DFT results

MoO$_2$Cl$_2$ adsorbed on fluorinated monoclinic HfO$_2$(001) with 7.6 bridging F per nm², coverage 0.95 per nm², intact
functional: r2SCAN+rVV10
remark: partly dissociated, with a bond stretched by over 18%; one of several forms of this termination; the surface is metastable, as it has a lower form
shortest adsorbate–surface Cl–Hf distance: 2.58 angstrom
shortest adsorbate–surface O–Hf distance: 2.21 angstrom
shortest adsorbate–surface Mo–O distance: 1.94 angstrom
largest Δd(Mo-Cl) on adsorption: 0.405 angstrom
largest Δd(Mo-O) on adsorption: 0.082 angstrom

reaction 21 AlH3(N(CH3)3)(g) + 2 RhF6(g) → Rh2Al9(s) + 12 AlF(g) + 21 N(CH3)3(g) + 63/2 H2(g)
functional: rev-vdW-DF2
remark: this method missed its lab check, putting depositions too far uphill
electronic contribution to the reaction energy: -19.04 eV
free energy of reaction, ΔG$_r$, at 200 °C and a partial pressure of 1 bar for each gas: -46.24 eV
free energy of reaction, ΔG$_r$, at 300 °C and a partial pressure of 1 bar for each gas: -51.52 eV
free energy of reaction, ΔG$_r$, at 400 °C and a partial pressure of 1 bar for each gas: -56.81 eV

low-density amorphous InGaZnO$_4$ (5.24 g/cm³), In atom (bonded to 5 O at 2.01 to 2.30 Å), defect-free, quenched sample 6
functional: LAK on r2SCAN geometries
remark: such values missed their lab check, which had only other elements; a learned potential made the glass
¹¹⁵In nuclear quadrupole coupling constant (C_Q): -319 MHz

prereaction complex for gas-phase formation of Rh(OOH)(CO)$_2$ and HCl from RhCl(CO)$_2$ and H$_2$O$_2$ by protonolysis, singlet
functional: PBE0-D3(BJ)//ωB97X-D3(BJ)
remark: not checked against measurements
relative enthalpy ΔH at 298 K (isolated reactants taken as zero): -102.6 kJ/mol

gas-phase ion-pair formation e⁻ + AlMe2(AsH3) → AlMe2⁻ + AsH3⁺ + e⁻
functional: PBE0-D3(BJ)//ωB97X-D3(BJ)
remark: not checked against measurements
0 K thermochemical threshold energy: 9.30 eV

AbA/BaB/AbA/BaB-stacked 4-layer MoS$_2$, sites lettered from the bottom, anions in capitals
functional: r2SCAN+rVV10
fixed lattice constant (a = a$_{monolayer}$): 3.171 angstrom

HF at the mono-H-terminated Si(111) surface, one H per topmost Si, coverage 0.87 per nm², intact
functional: r2SCAN+rVV10
remark: not checked against measurements
adsorption energy E$_{ads}$ (negative = exothermic): -0.14 eV

MoCoB (Pnma), r2SCAN structure, axes b < a < c
functional: HSE06 + Boltzmann transport with a constant mean free path
remark: the same calculation in r2SCAN missed its lab check
Hall carrier concentration n$_H$ at 295 K (from the magnitude of the mean R$_H$): 2.45 ×10²² cm⁻³
Hall mobility per nm of mean free path at 295 K: 0.752 cm2/V·s

H-covered Si(001)-2×1, reaction SiHCl3(g) + H* → SiHCl2* + HCl(g) (exchange with a surface group; the two bonds swap partners) at a surface Ge atom next to Ge, 2.36 nm² cell
functional: HSE06-D3(BJ)//r2SCAN+rVV10
remark: not checked against measurements
adsorption energy before reaction (negative if bound): -0.46 eV
overall reaction energy, from separated reactants to separated products: 0.22 eV
reaction energy from separated reactants to adsorbed products, before desorption: 0.04 eV
desorption energy E$_{des}$ (gaseous product): 0.19 eV

anatase TiO2 with 3 Ce for Ti in 8 formula units, one quasi-random cell, stress-free, space group P1
functional: r2SCAN+rVV10
remark: not checked against measurements; the anatase cell is probably only metastable; the anatase cell is partly reconstructed; functionals give different forms of the anatase cell; the relaxation didn't fully converge
ECoN(Ti): 4.9
maximum deviation of titanium from its ideal crystallographic position: 1.03 angstrom
maximum deviation of oxygen from its ideal crystallographic position: 1.59 angstrom

4H-silicon carbide (P6$_3$mc), W replacing Si (WSi), 4H polytype, charge -1, spin 3/2, on the hexagonal site of Si, about C3v symmetry, nucleus: C with 3 Si at 1.85 to 1.86 Å and 1 W at 2.03 Å, 2.03 Å from the atom with the most spin, mean of 3 alike
functional: PBEsol on HSE06 geometries
remark: a mean over unlike nuclei or directions
¹³C isotropic hyperfine parameter a$_{iso}$: -7.51 MHz
dipolar ¹³C hyperfine coupling constant T (A∥ = a$_{iso}$ + 2T): 0.53 MHz
local spin population from Voronoi analysis: 0.083 electrons

amorphous mixed oxide of indium, gallium and zinc in the atomic proportions 2:1:1, O atom (bonded to 2 In and 1 Ga; 2.39 Å from the defect) at interstitial H (charge +1; as a hydroxyl; nearest metals In at 2.6 Å, In at 2.7 Å, In at 2.7 Å, Zn at 2.8 Å and Ga at 3.2 Å)
functional: DFT (r2SCAN)
remark: not checked against measurements; a learned potential made the glass; without the cell's charged background, about 0.2 eV higher per unit of positive charge; with the core hole its sign may differ
O 1s XPS binding energy shift (initial-state approximation) referenced to the mean of all O sites in the defect-free film: 0.03 eV
initial-state O 1s core-level shift (CLS) from the same atom's binding energy in the pristine structure: 0.33 eV

single Na atom on free-standing monolayer 1H-MoS$_2$ with a single Mo vacancy
functional: RPBE on r2SCAN+rVV10 geometries
remark: the same calculation in r2SCAN+rVV10 missed its lab check
E$_b$ at the lowest-energy site, relative to the free atom (positive = bound): 2.57 eV
energy at the penetration transition state, referenced to the free atom: -1.50 eV
ΔE at the most stable site, relative to an adatom on the defect-free sheet: -1.70 eV
energy of the penetration transition state referenced to the adatom on the pristine sheet: -0.63 eV

the gas-phase abstraction SiH3CH3 + Br → SiH2CH3 + HBr
functional: CCSD(T)//ωB97X-D3(BJ)
Δ$_r$H(298 K): 22.5 kJ/mol

amorphous mixed oxide of indium, gallium and zinc in the atomic proportions 1:1:4, O atom (of a hydroxyl; neighbours Ga at 1.94 Å (which has 4 O), Zn at 2.06 Å (4 O), In at 2.57 Å (6 O); H at 0.970 Å; 0.97 Å from the defect) at interstitial H (charge -1; as a hydroxyl; nearest metals Ga at 2.5 Å, Zn at 2.7 Å, In at 2.8 Å, Ga at 3.4 Å and Zn at 3.6 Å)
functional: DFT (r2SCAN)
remark: not checked against measurements; a learned potential made the glass; metals trap two of the electrons, and in HSE06 such forms are almost never as stable as charge +1; includes a lasting rearrangement of the glass; without the cell's charged background, about 0.2 eV higher per unit of positive charge; with the core hole its sign may differ
O 1s XPS binding energy shift (initial-state approximation) referenced to the mean of all O sites in the defect-free film: 1.39 eV
initial-state O 1s core-level shift (CLS) from the same atom's binding energy in the pristine structure: 1.84 eV

one Xe atom on free-standing monolayer h-BN with a triangular nine-atom hole (six B and three N) whose 9 rim atoms each carry one H, in its physisorption well
functional: HSE06-D3(BJ) on r2SCAN+rVV10 geometries
calculated zone-center energy gap in a periodic sheet of 96 atoms: 5.29 eV

β-Si3N4(0001) with 6.0 NH2 and 6.0 NH per nm², band of the twist of NH2 bonded to two Si (mixed with the Mo-N stretch of N bonded to Mo and Si; Si-N stretch of N bonded to Mo and Si; the lower in wavenumber of 2 such; one mode per cell) at the reacting site after the step N-MoF5* + NH3 → N-MoF4(NH2)* + HF (earlier: MoF6 binds at N-H and loses F as HF; one surface proton had also moved), 1.5 nm² cell
functional: DFT (PBEsol)
remark: such values missed their lab check in r2SCAN+rVV10; the product may have lower forms
wave number (harmonic): 1061 cm-1

an isolated pair of neutral Si and Te atoms, lowest electronic state found, relative to the separate atoms
functional: scalar-relativistic MP2
remark: not checked against measurements
interaction energy at a separation of 2 Å: -3.811 eV

Cl in place of one Ir atom in the top plane of the stepped Ir(211) surface, Cl relaxes off the site
functional: r2SCAN+rVV10 on rescaled rev-vdW-DF2 geometries
remark: the same calculation in rev-vdW-DF2 missed its lab check on pure metals
substitution energy ΔE$_{sub}$ (Cl source: HCl gas minus 0.5 H$_2$, Ir sink: solid Ir): -1.05 eV
segregation energy relative to the equivalent site 4.6 Å below the surface (negative if this site is favored): -6.22 eV

one Mn atom on free-standing monolayer h-BN with a four-atom hole (one B and its three neighbours), where it lands
functional: r2SCAN+rVV10
QTAIM charge of Mn: 0.62 e
local magnetic moment on the Mn atom from Hirshfeld partitioning: 3.28 μB
total magnetic moment: 3 μB
shortest Mn–B interatomic distance: 1.99 angstrom
shortest Mn–N interatomic distance: 2.28 angstrom

interstitial O in amorphous In-Ga-Zn oxide (In:Ga:Zn = 2:1:3), at a site where it rests at charge 0 as a peroxide ion, with O bonded to In at 2.15 Å, In at 2.27 Å, and O bonded to Zn at 1.93 Å, Zn at 2.07 Å
functional: HSE06 (relaxed in HSE06)
remark: a learned potential made the glass; not checked against measurements, and a related check on crystals missed; one site in one model
E$_c$ − ε(0/-): 0.18 eV
E$_c$ − ε(-/2-): 0.95 eV
ε(0/2-) − E$_v$: 1.51 eV
ε(0/-) − E$_v$: 1.89 eV
ε(-/2-) − E$_v$: 1.13 eV

an adlayer of dmpd on Ru(10-11), 0.93 nm² cell, dmpd: 2,4-dimethylpentadienyl
functional: rev-vdW-DF2
remark: not checked against measurements
E$_f$ per adsorbate at 1.1 nm⁻² (average, referenced to CH$_4$(g) and H$_2$(g)): 3.70 eV
E$_f$ per adsorbate at 2.2 nm⁻² (average, referenced to CH$_4$(g) and H$_2$(g)): 4.24 eV

layer-ordered wurtzite AlN with Sc on 50% of cation sites, all in every second (0001) cation layer, stress-free, Al24Sc24N48 cell, uniform polarization reversal through the layered hexagonal structure
functional: DFT (r2SCAN)
remark: the same calculation in r2SCAN+rVV10 missed its lab check; real films switch at far lower fields
intrinsic coercive field from max. dE/dP along the path, forward switching: 14.1 MV/cm
E$_c$ (intrinsic, max. path slope, backward): 14.6 MV/cm

clean Rh(111), C atom (in C8H10O2Ru; bonded to 2 H, C and Ru; one of 2 alike) of the adsorbed product of the step Ru(dmbd)(CO)3 → Ru(dmbd)(CO)2* + CO* (dmbd = 2,3-dimethylbutadiene), coverage 1.01 per nm²
functional: PBEsol ΔSCF on r2SCAN+rVV10 geometries
remark: its lab check passed, but had no case like this; the product may have lower forms; a charge-transfer final state, so the main line may lie higher
C 1s core-level binding energy (CLBE, Fermi-level reference, aligned to one measured peak): 283.40 eV